Simulation summary

| crystal | system | theory | remark | O 1s XPS binding energy shift (initial-state approximation) referenced to the mean of all O sites in the defect-free film [eV] | change in the atom's initial-state O 1s binding energy on introducing the defect [eV] |
|---|---|---|---|---|---|
| amorphous InGaZnO4 with a low mass density of 4.75 g cm⁻³ | O atom (bonded to 2 Ga and 1 Zn; 3.63 Å from the defect) at interstitial H (charge -1; as a hydroxyl; nearest metals Zn at 2.6 Å, In at 2.7 Å, Ga at 2.7 Å, Zn at 2.8 Å and Ga at 2.9 Å) | DFT (r2SCAN) | not checked against measurements; a learned potential made the glass; metals trap two of the electrons, and in HSE06 such forms are almost never as stable as charge +1; includes a lasting rearrangement of the glass; without the cell's charged background, about 0.2 eV higher per unit of positive charge; with the core hole its sign may differ | 0.25 | -0.01 |